r2SCAN+rVV10 gives an isolated slab with 5 metal-atom layers built from bulk ferroelectric Pca21 HfO2 in the (111) orientation (c as the polar axis, uptake of 6 H2O per surface in a 45 Å² cell) (remark: not checked against measurements) a polar displacement ratio u_mid/u_bulk (mid-film component along u_bulk) of 74 %, a mid-film cation–anion polar displacement (in-plane magnitude) of 0.216 Å and a cation off-centring towards the positive face, measured relative to the anions at the film centre of 0.066 Å.
r2SCAN+rVV10 gives a free-standing (100) film of 6 cation layers cut from polar orthorhombic (Pca21) ZrO2 (polar axis c, at +1.5% biaxial strain, bare) (remark: not checked against measurements; it may have no barrier to the lower form; only metastable) a polar displacement ratio u_mid/u_bulk (mid-film component along u_bulk) of 78 %, a mid-film cation–anion polar displacement (in-plane magnitude) of 0.213 Å and an out-of-plane cation–anion polar displacement magnitude δ⊥ at the film center of 0.000 Å.